Simulation summary

Zn3PbTe4 (Pm-3m) by DFT-r2SCAN => ΔEf -0.20 eV per atom
ZrMoSi2C4 (P3m1), 10% unlike-species pairs, P3m1 ordering by DFT-r2SCAN => ΔEf 0.00 eV per atom